First-principles data

crystal	symmetry	method	vib. free energy (50 K) [meV/atom]	vib. free energy (100 K) [meV/atom]	vib. free energy (200 K) [meV/atom]	vib. free energy (298 K) [meV/atom]	vib. free energy (600 K) [meV/atom]	vib. free energy (1000 K) [meV/atom]
ordered Sr$_{0.5}$Ca$_{0.5}$CrO$_4$	I$\bar{4}$m2	DFT (r2SCAN)	73	71	60	41	-51	-226
Ca1 Mn1 O12 P4	C2/c	r2SCAN+U	95	94	86	71	-3	-152
Mg3 O14 P2 Pb3 Te1	P321	DFT (r2SCAN)	74	71	58	39	-56	-235
CoGa(BO3)2	R-3	r2SCAN+U	108	108	104	95	40	-82